First-principles data

a free-standing (111) film of 5 cation layers cut from polar orthorhombic (Pca21) Hf0.5Zr0.5O2, polar axis c, Hf and Zr in alternate planes, at +3% biaxial strain, with 1 × (OH⁻ added on the positive face and H⁺ added on the negative face) per 48 Å² cell; r2SCAN+rVV10 (remark: not checked against measurements); effective coordination number (ECoN) of cation layer 1 from the positive polar face 5.7; effective coordination number (ECoN) of cation layer 2 from the positive polar face 6.5; effective coordination number (ECoN) of cation layer 3 from the positive polar face 6.6; effective coordination number (ECoN) of cation layer 4 from the positive polar face 6.6; effective coordination number (ECoN) of cation layer 5 from the positive polar face 5.6